| Compound | Space group | Method | non-SOC r2SCAN band gap [eV] |
|---|---|---|---|
| CuK2Rb3Sb2 | #166 | r2SCAN | 1.40 |